| Crystal | Case | Functional | Remark | Segregation energy of the interstitial solute to the free surface, referenced to an interstitial site in bulk Rh, most favourable site on either fracture surface (negative favours segregation) [eV] |
|---|---|---|---|---|
| H solute at the Σ7(321)[1̄11] STGB of fcc Rh | one solute per 0.81 nm² of boundary area | r²SCAN | not checked against measurements; the host has moments that may be an artifact | -0.92 |